According to optB86b-vdW, monoclinic Bi2 Cl1 F1 (#12) has a magnetization M of 0.00 μB/atom.
At the r²SCAN level, rhombohedral CuScO2 shows a magnetization M of 0.00 μB/atom.